| compound | system | theory | remark | intrinsic coercive field from the maximum slope of the switching path, forward [MV/cm] | backward intrinsic coercive field (maximum-slope estimate from the switching path) [MV/cm] |
|---|---|---|---|---|---|
| Ce-doped polar orthorhombic Hf₀.₅Zr₀.₅O₂ (Pca2₁) with Ce on 6.25% of cation sites | (111) epitaxial film, biaxial strain of 0%, alloy modelled by one Hf₁₅Zr₁₅Ce₂O₆₄ SQS, spatially uniform switching via a tetragonal structure | PBEsol | the same calculation in r2SCAN+rVV10 missed its lab check; real films switch at far lower fields | 11.5 | 11.5 |
| polar Pca2₁ phase of HfO₂ doped with N on 6.25% of anion sites and compensated by vacancies on 3.12% of O sites | Hf₃₂O₅₈N₄ cell, zero applied stress, homogeneous P reversal with polar → spacer and spacer → polar layer transformation | r2SCAN | the same calculation in r2SCAN+rVV10 missed its lab check; real films switch at far lower fields | 9.4 | 7.1 |
| cation–anion codoped Pca2₁ HfO₂ (Sc on 3.12% of cation sites, F on 1.56% of anion sites) | unstressed, one Hf₃₁ScO₆₃F SQS, uniform polarization inversion, polar → tetragonal → reversed polar | PBEsol | the same calculation in r2SCAN+rVV10 missed its lab check; real films switch at far lower fields | 18.6 | 17.6 |
| orthorhombic Pca2_1 Hf₀.₅Zr₀.₅O₂ with La and Al on 6.25% and 6.25% of the cation sites and compensating V_O on 3.12% of the O sites | stress-free boundary conditions, one quasirandom Hf₁₄Zr₁₄La₂Al₂O₆₂ simulation cell, whole-cell polarization switching that swaps polar and spacer layers | PBEsol | the same calculation in r2SCAN+rVV10 missed its lab check; the polar phase is strongly distorted; includes an atom's hop to another site; real films switch at far lower fields | 4.4 | 4.4 |
| polar orthorhombic (Pca21) Hf0.5Zr0.5O2 with Mg on 3.12% of the cation sites and compensating vacancies on 1.56% of the O sites | (111) film at 0% biaxial strain, one quasi-random Zr16Hf15MgO63 cell, uniform polarization reversal through the tetragonal structure | LDA | the same calculation in r2SCAN+rVV10 missed its lab check; real films switch at far lower fields | 10.8 | 10.1 |
| wurtzite AlN with 16.7% Zn and 8.33% Ta on the cation sublattice | fully relaxed, one Al₃₆Zn₈Ta₄N₄₈ SQS, uniform switching through the layered hexagonal (P6_3/mmc) structure | r2SCAN+rVV10 | this method missed its lab check; real films switch at far lower fields | 25.9 | 25.5 |
| polar orthorhombic (Pca21) Hf0.5Zr0.5O2 with Ge on 6.25% of the cation sites and uncompensated vacancies on 1.56% of the O sites | stress-free, one quasi-random Hf15Zr15Ge2O63 cell, uniform polarization reversal with the polar and spacer layers swapping roles | PBEsol | the same calculation in r2SCAN+rVV10 missed its lab check; another path to the same state is lower; real films switch at far lower fields | 13.8 | 14.4 |
| polar o-phase of ZrO₂ (Pca2_1) with Si substituting 3.12% of the cations and 1.56% of the O sites left vacant without charge compensation | unstressed, one Zr₃₁SiO₆₃ SQS, uniform polarization inversion, polar → tetragonal → reversed polar | LDA | the same calculation in r2SCAN+rVV10 missed its lab check; real films switch at far lower fields | 10.6 | 10.3 |
| wurtzite GaN with Zn on 6.25% of the cation sites and compensating vacancies on 2.08% of the N sites | stress-free, one quasi-random Ga45Zn3N47 cell, uniform polarization reversal through the layered hexagonal structure | r2SCAN+rVV10 | this method missed its lab check; real films switch at far lower fields | 41.6 | 41.8 |
| In/Ta co-substituted Pca2₁ HfO₂ (In on 3.12% of cation sites, Ta on 3.12% of cation sites) | stress-free, single Hf₃₀InTaO₆₄ special quasirandom structure, collective polarization reversal through the Pbcm intermediate with oxygen crossing the cation planes | LDA | the same calculation in r2SCAN+rVV10 missed its lab check; real films switch at far lower fields | 19.5 | 20.7 |
| wurtzite-structure GaN with 33.3% of its cation sites occupied by Y | (0001) epitaxial film, biaxial strain of -3%, alloy modelled by one Ga₃₂Y₁₆N₄₈ SQS, spatially uniform P reversal passing through hexagonal BN-like layers | r2SCAN | the same calculation in r2SCAN+rVV10 missed its lab check; real films switch at far lower fields | 38.5 | 39.3 |
| polar Pca2₁ phase of Hf₀.₅Zr₀.₅O₂ with 6.25 cat.% Sc and compensating vacancies on 1.56% of O sites | -1% biaxially strained (111) film, disorder represented by a single Hf₁₅Zr₁₅Sc₂O₆₃ SQS, concerted polarization flip via Pbcm as the oxygens pass between cations from one side of their plane to the other | r2SCAN | the same calculation in r2SCAN+rVV10 missed its lab check; real films switch at far lower fields | 17.3 | 16.8 |
| polar orthorhombic (Pca21) ZrO2 with Mg on 3.12% of the cation sites and compensating vacancies on 1.56% of the O sites | (001) film at -2% biaxial strain, one quasi-random Zr31MgO63 cell, uniform polarization reversal through the tetragonal structure | r2SCAN+rVV10 | this method missed its lab check; real films switch at far lower fields | 8.9 | 7.4 |
| orthorhombic Pca2_1 Hf₀.₅Zr₀.₅O₂ with La and Y on 3.12% and 3.12% of the cation sites and compensating V_O on 1.56% of the O sites | stress-free, single Hf₁₅Zr₁₅LaYO₆₃ special quasirandom structure, collective polarization reversal through the Pbcm intermediate with oxygen crossing the cation planes | r2SCAN | the same calculation in r2SCAN+rVV10 missed its lab check; real films switch at far lower fields | 17.1 | 17.2 |
| polar orthorhombic (Pca21) ZrO2 with Cd on 6.25% of the cation sites and compensating vacancies on 3.12% of the O sites | stress-free, one quasi-random Zr30Cd2O62 cell, uniform polarization reversal with the polar and spacer layers swapping roles | LDA | the same calculation in r2SCAN+rVV10 missed its lab check; real films switch at far lower fields | 10.2 | 5.0 |
| O-deficient orthorhombic Pca2_1 ZrO₂ with uncompensated vacancies on 4.69% of the O sites | uniform P → −P switching, O through the cation planes via Pbcm, unstressed Zr₃₂O₆₁ cell | r2SCAN+rVV10 | this method missed its lab check; real films switch at far lower fields | 11.3 | 11.2 |
| In/Nb co-substituted Pca2₁ HfO₂ (In on 12.5% of cation sites, Nb on 12.5% of cation sites) | stress-free, single Hf₂₄In₄Nb₄O₆₄ special quasirandom structure, collective polarization reversal through the Pbcm intermediate with oxygen crossing the cation planes | r2SCAN | the same calculation in r2SCAN+rVV10 missed its lab check; real films switch at far lower fields | 18.4 | 17.0 |
| polar Pca2₁ phase of ZrO₂ with 6.25 cat.% Y and compensating vacancies on 1.56% of O sites | +1% biaxially strained (111) film, disorder represented by a single Zr₃₀Y₂O₆₃ SQS, concerted polarization flip via Pbcm as the oxygens pass between cations from one side of their plane to the other | LDA | the same calculation in r2SCAN+rVV10 missed its lab check; real films switch at far lower fields | 17.5 | 16.4 |
| Ti-doped polar orthorhombic HfO₂ (Pca2₁) with Ti on 6.25% of cation sites | -3% biaxially strained (001) film, disorder represented by a single Hf₃₀Ti₂O₆₄ SQS, concerted polarization flip via Pbcm as the oxygens pass between cations from one side of their plane to the other | PBEsol | the same calculation in r2SCAN+rVV10 missed its lab check; real films switch at far lower fields | 18.5 | 18.4 |
| wurtzite-structure AlN with 4.17% of its cation sites occupied by Gd | fully relaxed, one Al₄₆Gd₂N₄₈ SQS, uniform switching through the layered hexagonal (P6_3/mmc) structure | r2SCAN+rVV10 | this method missed its lab check; real films switch at far lower fields | 31.1 | 31.1 |
| polar Pca2₁ phase of ZrO₂ with 6.25 cat.% Dy and compensating vacancies on 1.56% of O sites | stress-free, single Zr₃₀Dy₂O₆₃ special quasirandom structure, collective polarization reversal through the Pbcm intermediate with oxygen crossing the cation planes | r2SCAN | the same calculation in r2SCAN+rVV10 missed its lab check; real films switch at far lower fields | 15.8 | 14.9 |
| o-HfO₂ (Pca2₁, polar) | film orientation (111), biaxial strain +1%, switching mode uniform, path with polar and spacer layers exchanged | PBEsol | the same calculation in r2SCAN+rVV10 missed its lab check; real films switch at far lower fields | 16.2 | 16.0 |
| polar orthorhombic (Pca21) HfO2 with Al on 6.25% of the cation sites and compensating vacancies on 1.56% of the O sites, with the dopants filling adjacent cation planes in turn, normal to the polar phase's b axis | stress-free, Hf30Al2O63 cell, uniform polarization reversal with the polar and spacer layers swapping roles | r2SCAN | the same calculation in r2SCAN+rVV10 missed its lab check; another path to the same state is lower; real films switch at far lower fields | 15.3 | 8.8 |
| polar Pca2₁ phase of HfO₂ with 3.12 cat.% Mg and compensating vacancies on 1.56% of O sites | (001) epitaxial film, biaxial strain of +1%, alloy modelled by one Hf₃₁MgO₆₃ SQS, spatially uniform switching via a tetragonal structure | PBEsol | the same calculation in r2SCAN+rVV10 missed its lab check; the tetragonal structure is distorted; real films switch at far lower fields | 17.1 | 13.5 |
| polar Pca2₁ phase of Hf₀.₅Zr₀.₅O₂ with 6.25 cat.% Gd and compensating vacancies on 1.56% of O sites | +1% biaxially strained (001) film, disorder represented by a single Hf₁₅Zr₁₅Gd₂O₆₃ SQS, concerted polarization flip via Pbcm as the oxygens pass between cations from one side of their plane to the other | LDA | the same calculation in r2SCAN+rVV10 missed its lab check; real films switch at far lower fields | 17.0 | 16.3 |
| polar orthorhombic (Pca21) Hf0.5Zr0.5O2 with Ca on 6.25% of the cation sites and W on 6.25% of the cation sites | stress-free, one quasi-random Hf14Zr14Ca2W2O64 cell, uniform polarization reversal with oxygen crossing the cation planes, through Pbcm | PBEsol | the same calculation in r2SCAN+rVV10 missed its lab check; real films switch at far lower fields | 17.3 | 16.8 |
| o-Hf₀.₂₅Zr₀.₇₅O₂ (Pca2₁, polar) | stress-free, single Zr₂₄Hf₈O₆₄ special quasirandom structure, collective polarization reversal through the Pbcm intermediate with oxygen crossing the cation planes | r2SCAN | the same calculation in r2SCAN+rVV10 missed its lab check; real films switch at far lower fields | 15.5 | 15.5 |
| polar Pca2₁ phase of ZrO₂ with 6.25 cat.% Sc and compensating vacancies on 1.56% of O sites | -1% biaxially strained (001) film, disorder represented by a single Zr₃₀Sc₂O₆₃ SQS, concerted polarization flip via Pbcm as the oxygens pass between cations from one side of their plane to the other | LDA | the same calculation in r2SCAN+rVV10 missed its lab check; real films switch at far lower fields | 17.0 | 16.8 |
| In/Nb co-substituted Pca2₁ ZrO₂ (In on 12.5% of cation sites, Nb on 12.5% of cation sites) | stress-free boundary conditions, one quasirandom Zr₂₄In₄Nb₄O₆₄ simulation cell, whole-cell polarization switching that swaps polar and spacer layers | LDA | the same calculation in r2SCAN+rVV10 missed its lab check; real films switch at far lower fields | 9.6 | 9.7 |
| polar Pca2₁ phase of ZrO₂ with 3.12 cat.% Ba and compensating vacancies on 1.56% of O sites | (001) film with εxx = εyy = +2% in the film plane, one Zr₃₁BaO₆₃ SQS supercell, homogeneous reversal, former spacer layers carrying the polarization afterwards and former polar layers acting as spacers | PBEsol | the same calculation in r2SCAN+rVV10 missed its lab check; real films switch at far lower fields | 15.5 | 15.7 |
| polar orthorhombic (Pca21) ZrO2 with Nb on 12.5% of the cation sites and N on 6.25% of the anion sites | stress-free, one quasi-random Zr28Nb4O60N4 cell, uniform polarization reversal with oxygen crossing the cation planes, through Pbcm | LDA | the same calculation in r2SCAN+rVV10 missed its lab check; real films switch at far lower fields | 14.1 | 14.5 |
| polar Pca2₁ phase of ZrO₂ with 12.5 cat.% Lu and compensating vacancies on 3.12% of O sites | stress-free boundary conditions, one quasirandom Zr₂₈Lu₄O₆₂ simulation cell, whole-cell polarization switching that swaps polar and spacer layers | r2SCAN | the same calculation in r2SCAN+rVV10 missed its lab check; real films switch at far lower fields | 6.8 | 3.1 |